Calculated properties

According to TASK, HfPtS3Se in Cm, monoclinic has a calculated band gap of 1.13 eV.
According to r²SCAN, In3YSb2Se6 in Cm has a hole mass (harmonic mean over directions) of 0.987 m_e.
According to PET-OMAD-S+D3(BJ) (machine-learned potential), Sr4Br7Cl in Pm has a formation energy of -2.46 eV per atom.
According to r²SCAN, Fe2CuAl3 in P4/mmm has a density of states within about 0.2 eV of the Fermi level of 0.682 states/eV per atom.
At the PET-OMAD-S (machine-learned potential) level, NaSbS2 in R3m, rhombohedral shows a bulk modulus of 43 GPa.
According to PET-OMat-S (machine-learned potential), CsGaAsH in P3m1, trigonal has a shear modulus (Hill average) of 17.08 GPa, a Young's modulus (Hill average) of 42.71 GPa, an elastic constant C11 of 62.34 GPa, an elastic constant C12 of 14.74 GPa, an elastic constant C13 of 17.21 GPa and an elastic constant C33 of 38.95 GPa.
According to HSE06+BSE, Ca2SnGeCl8 in P-1, triclinic has a binding energy of the lowest direct exciton of 0.674 eV and a refractive index at 589 nm with excitons of 2.181.
At the QSGW level, AlSiP in P3m1 (-3% biaxial strain in the (0001) plane) shows a calculated band gap of 1.46 eV.
At the HSE level, ZrW3S7Se in P3m1, trigonal shows a calculated band gap of 0.00 eV.
According to GGA-PBEsol, Na2BiSbSe4 in P2/m has a volume of 25.9 Å³ per atom.
At the LDA level, intermetallic NiZn2Al6 in P-62m, hexagonal shows a calculated band gap of 0.00 eV.
According to HSE, Zn2Pb3S3Se2 in R-3m, rhombohedral has a mean electron effective mass of 0.21 electron masses.
According to r²SCAN+D3(BJ), ZrMoS4 in Cm has a volume of 19.7 Å³ per atom.
According to GGA-PBEsol, MgZn2S2Se in P3m1, trigonal (+1% (0001) biaxial strain) has a volume of 21.7 Å³ per atom.
At the HISS level, rubidium lithium zinc fluoride (RbLiZnF6) in P312, trigonal (at the lattice parameters of RbLiHgF6) (remark: doubtful: a missing or small moment may come from starting with too little spin, or none) shows a density of states within about 0.2 eV of the Fermi level of 1.074 states/eV per atom.
At the PET-OMat-S (machine-learned potential) level, intermetallic RePt8 in I4/mmm, tetragonal shows an elastic constant C44 of 101.7 GPa, a Poisson's ratio (Hill average) of 0.361, a longitudinal speed of sound in a polycrystal of 4.109 km/s, a transverse speed of sound in a polycrystal of 1.918 km/s and an elastic Debye temperature of 257.9 K.